Computed values

| formula | method | shortest bond from adsorbate C to surface Co [Å] | longest C-H bond length within the adsorbate [Å] | C-C bond length within the adsorbate [Å] |
|---|---|---|---|---|
| C2H4 adsorbed on Co(0001) | rev-vdW-DF2 | 2.00 | 1.12 | 1.45 |